Simulation summary

β-Ga2O3 [C2/m], Mg on Ga's site next to a vacancy of Ga, on the Ga site with 4 O neighbours at a mean 1.84 Å and the Ga site with 6 O neighbours at a mean 2.00 Å, net spin 1 μB at charge +1 and 2 μB at charge 0, in a metastable form at charge +1 and 0; HSE06 (remark: the same atoms are lower as another defect; may be a broken-symmetry spin state; one charge is never the lowest (negative U); the pair isn't bound at some charges; the host also self-traps holes; such energies were too low in their lab check); vertical photoionization energy (hole release from charge +1) 2.24 eV